DFT results

CaCuO2 in Cmmm | r2SCAN | a-axis lattice constant: 5.420 angstrom | b-axis lattice constant: 5.422 angstrom | c-axis lattice parameter: 3.165 angstrom | crystallographic density Dx: 4.842 g/cm^3 | average nearest-neighbour interatomic distance: 2.059 angstrom | average bond length from Ca to its 8 closest atoms: 2.486 angstrom
2H-CuAlO2, H incorporated on the O sublattice (H_O), 1 out of 16 | r2SCAN | a-axis lattice constant: 2.840 angstrom | c-axis lattice parameter: 11.38 angstrom | avg. dopant–NN distance (4 neighbors): 1.945 angstrom | ΔV_atom/V_atom: 0.376 %